Sn$_5$Ge$_2$Si$_5$ [P3m1, no. 156], Si$_\text{Ge}^{×}$ defect (site 2 of 2), 36-atom simulation cell, with respect to the elemental phases; DFT-LDA (remark: doubtful: it includes the strain energy of another functional's geometry); E$_f$ 0.18 eV
LiHSe [Cc, no. 9], V$_\text{H}^{×}$ defect, 72-atom simulation cell, with respect to the elemental phases; GGA-PBEsol; E$_f$ 1.18 eV
Ti$_3$TaC$_2$N$_2$ [R$\bar{3}$m, no. 166], V$_\text{Ti}^{×}$ defect (next to 6 N), 32-atom simulation cell, with respect to the elemental phases; mBEEF (remark: doubtful: it includes the strain energy of another functional's geometry); E$_f$ 3.45 eV
HfWRuC [P$\bar{6}$m2, no. 187], V$_\text{C}^{×}$ defect, 32-atom simulation cell, with respect to the elemental phases; HSE (remark: doubtful: it includes the strain energy of another functional's geometry); E$_f$ 2.02 eV
KLiHgF$_6$ [P312, no. 149], He$_\text{i}^{×}$ defect, 27-atom simulation cell, with respect to the elemental phases; HSE (remark: doubtful: it includes the strain energy of another functional's geometry); E$_f$ 0.18 eV
orthorhombic MnNiGe [Pnma, no. 62], V$_\text{Mn}^{×}$ defect, 24-atom simulation cell, with respect to the elemental phases; r²SCAN; E$_f$ 1.35 eV
In7Te [Fm-3m], neutral In interstitial, 32-atom cell, Te-rich; r²SCAN; E$_f$ 0.58 eV
Sc$_2$Co$_2$Si [P$\bar{1}$, no. 2], V$_\text{Co}^{×}$ defect, 30-atom simulation cell, with respect to the elemental phases; HSE (remark: doubtful: it includes the strain energy of another functional's geometry); E$_f$ 0.85 eV
Zr$_4$Ag [I4/mmm, no. 139], Zr$_\text{i}^{×}$ defect, 25-atom supercell, Zr-rich conditions; r²SCAN+SOC; E$_f$ 3.91 eV
Ca$_2$Cu$_3$ZnGe$_4$ [P$\bar{4}$m2, no. 115], Cu$_\text{Ge}^{×}$ defect (site 2 of 3), 30-atom simulation cell, with respect to the elemental phases; PET-OMat-S (machine-learned potential); E$_f$ 0.32 eV
ZrRh2Cu [P4/mmm], neutral C interstitial, 32-atom cell, from the pure elements; DFT-LDA (remark: doubtful: it includes the strain energy of another functional's geometry); E$_f$ -0.98 eV
Zr$_4$SiC$_2$ [P2$_1$/m, no. 11], Si$_\text{C}^{×}$ defect, 28-atom simulation cell, with respect to the elemental phases; PET-OMat-S (machine-learned potential); E$_f$ 1.90 eV
Sn3Ge4Si5 [Pm], neutral Si vacancy (site 5 of 5), 24-atom cell, from the pure elements; DFT-LDA (remark: doubtful: it includes the strain energy of another functional's geometry); E$_f$ 1.90 eV
InPb$_2$I$_5$ [Fmmm, no. 69], V$_\text{Pb}^{×}$ defect, 32-atom simulation cell, with respect to the elemental phases; DFT-LDA; E$_f$ 2.70 eV
YSc3In2N6 [P3m1], neutral Y-on-In antisite (site 1 of 2), 48-atom cell, from the pure elements; r²SCAN; E$_f$ -3.95 eV
K3MnH5 [I4/mcm], neutral K vacancy (10-fold site), 36-atom cell, from the pure elements; HSE (remark: not the ground state; doubtful: it includes the strain energy of another functional's geometry); E$_f$ 2.80 eV
CdZn$_5$S$_6$ [R3, no. 146], H$_\text{i}^{×}$ defect, 24-atom simulation cell, with respect to the elemental phases; GGA-PBEsol; E$_f$ 2.08 eV
Cu$_2$MoSe$_4$ [I$\bar{4}$2m, no. 121], V$_\text{Mo}^{×}$ defect, 35-atom simulation cell, with respect to the elemental phases; DFT-LDA; E$_f$ 3.17 eV
SrIrSi [P4/nmm, no. 129], V$_\text{Sr}^{×}$ defect, 24-atom simulation cell, with respect to the elemental phases; HSE (remark: doubtful: it includes the strain energy of another functional's geometry); E$_f$ 2.55 eV
Pd12Sn3Bi [P4/mmm], neutral Pd-on-Sn antisite (site 2 of 2), 32-atom cell, from the pure elements; r²SCAN; E$_f$ 1.86 eV
MgPb$_3$Se$_2$Te$_2$ [R3m, no. 160], V$_\text{Pb}^{×}$ defect (site 2 of 3), 32-atom simulation cell, with respect to the elemental phases; r²SCAN; E$_f$ 2.15 eV
CdSnZnO3 [P21/m], neutral Zn-on-Cd antisite, 24-atom cell, from the pure elements; HSE06+D3(BJ) (remark: doubtful: it includes the strain energy of another functional's geometry); E$_f$ 0.06 eV
Pb$_4$Cd$_3$SnSe$_8$ [Pm, no. 6], Li$_\text{i}^{×}$ defect, 32-atom simulation cell, with respect to the elemental phases; SevenNet-l3i5 (machine-learned potential); E$_f$ -0.81 eV
Ba$_3$Ca [P4/mmm, no. 123], Ba$_\text{Ca}^{×}$ defect, 32-atom supercell, Ca-rich conditions; r²SCAN; E$_f$ -0.10 eV